r²SCAN+rVV10 predicts that an adsorbed Ir monomer on Cu(111) stretched biaxially by 3% (remark: functionals disagree on its spin) has a distance to the nearest Cu atom (at the easiest hop's saddle) of 2.36 Å, a height above the clean surface's outermost atom (at the easiest hop's saddle) of 1.71 Å, a Bader charge (at the easiest hop's saddle) of -0.40 e and a magnitude of its Hirshfeld spin moment (at the easiest hop's saddle) of 1.32 μB.